Computed values

B1 calcia by PBE => calculated band-gap energy 3.7 eV; vs expt.: band gap = 7.03 eV